formula, symmetry, system, functional, remark, result, lab value
ordered MgHf0.5Zr0.5O3, "P4/mmm, no. 123", -, MACE-MPA-0 (machine-learned potential), -, minimum optical phonon frequency ω_min at the Γ point (imaginary modes negative) -289.9 cm-1, -
Cd4Hg2STe5, "P3m1, no. 156", -, MACE-MPA-0 (machine-learned potential), -, minimum optical phonon frequency ω_min at the Γ point (imaginary modes negative) 15.53 cm-1, -
CaSb2O6, "P-31m, no. 162", cell parameters taken from PbSb2O6, DFT (PBEsol), -, minimum optical phonon frequency ω_min at the Γ point (imaginary modes negative) 121.8 cm-1; ε∞ (isotropic average) 3.553; zero-frequency electronic refractive index (directional average) 1.885; double refraction (ne − no) -0.207, -
HgBe4SSe4, "Imm2, no. 44", -, DFT (PBEsol), -, minimum optical phonon frequency ω_min at the Γ point (imaginary modes negative) 29.32 cm-1, -
alpha-Ti, -, -, vdW-DF2, -, minimum optical phonon frequency ω_min at the Γ point (imaginary modes negative) 111.5 cm-1, -
HgPbO3, "R32, no. 155", -, SevenNet-l3i5 (machine-learned potential), -, minimum optical phonon frequency ω_min at the Γ point (imaginary modes negative) 34.25 cm-1, -
rock-salt AgCl, "Fm-3m, no. 225", "(110) biaxial strain, ε = -3%", DFT (PBE), -, minimum optical phonon frequency ω_min at the Γ point (imaginary modes negative) 71.43 cm-1; ε∞ (isotropic average) 4.997; zero-frequency electronic refractive index (directional average) 2.236, "unstrained AgCl (Fm-3m): electronic permittivity 3.92 (298 K); unstrained AgCl (chlorargyrite, Fm-3m): refractive index 2.07 (at 589 nm, cubic)"
Rb4Br3Cl, Im-3m, -, r2SCAN+D4, -, minimum optical phonon frequency ω_min at the Γ point (imaginary modes negative) 30.39 cm-1; ε∞ (isotropic average) 2.702; zero-frequency electronic refractive index (directional average) 1.644; double refraction (ne − no) 0.000, -
La2ScAlO6, P4/mmm, -, DFT (PBE), -, minimum optical phonon frequency ω_min at the Γ point (imaginary modes negative) -113.2 cm-1, -
Al3P2As, "Pmm2, no. 25", shear strain of +1.2% between the [001] and [100] directions, DFT (PBE), -, minimum optical phonon frequency ω_min at the Γ point (imaginary modes negative) 75.94 cm-1, -
BaAl2HfO6, "P4/mmm, no. 123", pressure: 5 GPa, DFT (PBEsol), -, minimum optical phonon frequency ω_min at the Γ point (imaginary modes negative) -214.7 cm-1, -
Mg2Cd2Se3Te, P3m1, -, DFT (r2SCAN), -, minimum optical phonon frequency ω_min at the Γ point (imaginary modes negative) 29.41 cm-1, -
Rb2PtH6, "Fm-3m, no. 225", cell parameters taken from Cs2PtH6, DFT (PBEsol), -, minimum optical phonon frequency ω_min at the Γ point (imaginary modes negative) 57.63 cm-1; ε∞ (isotropic average) 2.611; zero-frequency electronic refractive index (directional average) 1.616; double refraction (ne − no) 0.000, -
wurtzite ZnS, "P63mc, no. 186", shear strain of +3.6% between the [11-20] and [1-100] directions, DFT (PBE), -, minimum optical phonon frequency ω_min at the Γ point (imaginary modes negative) 68.64 cm-1, -
Ge5C7, P3m1, -, PET-OMAD-S (machine-learned potential), -, minimum optical phonon frequency ω_min at the Γ point (imaginary modes negative) 34.17 cm-1, -
CrNbS4, "P-6m2, no. 187", -, rVV10, doubtful, minimum optical phonon frequency ω_min at the Γ point (imaginary modes negative) 25.34 cm-1, -
MgBe2N2, "P-3m1, no. 164", -, PET-OMat-S (machine-learned potential), -, minimum optical phonon frequency ω_min at the Γ point (imaginary modes negative) 312.0 cm-1, -
RuNiAl2, "P4/mmm, no. 123", uniaxially strained by +1.6% along [001], DFT (PBE), -, minimum optical phonon frequency ω_min at the Γ point (imaginary modes negative) 157.2 cm-1, -
ZrSiO4, "Cmmm, no. 65", -, MACE-MPA-0 (machine-learned potential), -, minimum optical phonon frequency ω_min at the Γ point (imaginary modes negative) 143.0 cm-1, -
ordered Si0.5Ge0.5, "Pmna, no. 53", "(001) biaxial strain, ε = -2%", PET-MAD-S 1.6 (machine-learned potential), -, minimum optical phonon frequency ω_min at the Γ point (imaginary modes negative) 81.35 cm-1, -
Fe6SnGeC2, P4/mmm, -, PET-OMat-S (machine-learned potential), -, minimum optical phonon frequency ω_min at the Γ point (imaginary modes negative) 114.9 cm-1, -
zinc-blende AlN, -, "+2% equibiaxial strain in (111), other strain components zero", MEAM (force field), -, minimum optical phonon frequency ω_min at the Γ point (imaginary modes negative) 738.0 cm-1, -
ordered AlAs0.5Sb0.5, "R3m, no. 160", uniaxially strained by -3% along [0001], MACE-MPA-0 (machine-learned potential), -, minimum optical phonon frequency ω_min at the Γ point (imaginary modes negative) 56.79 cm-1, -
CoNi2B3, "Cmcm, no. 63", -, MACE-MPA-0 (machine-learned potential), -, minimum optical phonon frequency ω_min at the Γ point (imaginary modes negative) 129.6 cm-1, -